DFT results

| Crystal | Case | Method | Remark | Result |
|---|---|---|---|---|
| β-Si3N4(0001) slab covered with 6.0 F/nm² and 6.0 NH/nm² | etch step (*N)2SiF2 + CH3F(g) → (*N)SiF3 + *N(CH3) (CH3F breaking the Si-N back bond; once the site has reacted with 1 HF; the site also has a dative bond to *NH2), computational cell spanning 1.50 nm² in the surface plane | HSE06-D3(BJ)//r²SCAN+rVV10 | one edge is a state of the slab's back | calculated gap of the thin slab with its surface states (before the step) 5.00 eV; highest occupied level of the slab (before the step, relative to vacuum) -7.13 eV; lowest unoccupied level of the slab (before the step, relative to vacuum) -2.13 eV; calculated gap of the thin slab with its surface states (at the transition state) 2.55 eV; calculated gap of the thin slab with its surface states (with the products adsorbed) 4.99 eV |
| non-crystalline SiO2 with free OH at an areal density of 1.4 nm⁻² | etch step (*O)3Si(OH) + HF(g) + NH3(g) → (*O)2SiF(OH) + *OH + NH3(g) (HF breaking the Si-O back bond, with NH3 as the proton's relay), reacting Si initially has O nearest neighbors at 1.62, 1.63, 1.65 and 1.66 Å and loses its bond to the one at 1.66 Å, 1.45 nm² cell | HSE06-D3(BJ)//r²SCAN+rVV10 | one patch of a glass that a learned potential made; one site of one small amorphous model; other bonds change too; the surface is metastable, as it has a lower form | calculated gap of the thin slab with its surface states (after the step, with any gaseous product gone) 6.85 eV; highest occupied level of the slab (after the step, with any gaseous product gone, relative to vacuum) -8.42 eV; lowest unoccupied level of the slab (after the step, with any gaseous product gone, relative to vacuum) -1.57 eV |